Calculated properties

ScInZnSe3 (P21/m), (100) surface, 14.6 Å film; N12; electron affinity: 3.62 eV